According to PBEsol, Mn2ZnAl in P4/mmm, no. 123 has a volume per atom of 12.7 Å³ per atom.